{"compound": "a regular O atom near the interface of amorphous HfO2 on amorphous In3GaZn2O8", "system": "2.1 Å into the amorphous HfO2 from interface 2, total charge +1, reaction: O-H → H on another O, sought towards the channel's middle", "method": "HISS", "remark": "one path at one site in one model; not checked against measurements", "activation energy for the reverse reaction, Ea,r [eV]": 0.55}